| Compound | Space group | System | Functional | Remark | Result |
|---|---|---|---|---|---|
| tetragonal MgCdGeO4 | #91 | - | hybrid DFT (HSE06) | - | energy of formation -1.90 eV/atom |
| orthorhombic ZrSn2O6 | #65 | - | r2SCAN, at 300 K with vibrations | - | volume at 300 K with vibrations by r2SCAN 12.46 Å³ per atom |
| BPH6 | R3 | - | r2SCAN+rVV10 | - | bulk modulus 7 GPa |
| ScTi4N5 | R-3m | - | DFT (r2SCAN) | - | shear modulus 195 GPa; Young's modulus 475 GPa |
| orthorhombic Mg2ZnS3 | #36 | - | DFT (r2SCAN) | - | bulk modulus 65 GPa |
| Ba2AuBi | Fm-3m | carriers: holes | PBEsol, with HSE06's band energies | - | hole mobility from full matrix elements, along the best axis 320 cm²/(V s); weighted hole mobility, the mobility times the density-of-states mass to the power 3/2 240 cm²/(V s); momentum relaxation time of holes 37 fs; size of the Seebeck coefficient with 10¹⁸ holes per cm³, by that model 430 μV/K; acoustic phonons' share of the holes' resistance, to the nearest 5% 10 %; holes' density-of-states mass on HSE06's bands 0.83 mₑ |
| monoclinic BiScO4 | #13 | - | r2SCAN+rVV10 | - | shear modulus 68 GPa; Young's modulus 179 GPa |
| tetragonal Zr3Al2 | #136 | - | isotropic Eliashberg theory in PBEsol | - | superconducting temperature by isotropic Eliashberg theory 6.7 K |
| orthorhombic TmOsH5 | #63 | - | DFT (r2SCAN) | - | volume 8.4 Å³/atom |
| rhombohedral LaBiO3 | #148 | carriers: electrons | a thermal average over PBEsol's bands (fitted to HSE06's, with spin-orbit coupling) | - | electrons' conductivity mass on HSE06's bands 0.838 mₑ |
| orthorhombic PbThTe3 | #70 | (010) face | DFT (r2SCAN) | - | surface energy 0.32 J/m2 |
| K2Sr6Cd7Ge39 | R3 | (01-12) surface | r2SCAN+rVV10 | perhaps lowered by a distortion | surface energy 0.81 J/m2 |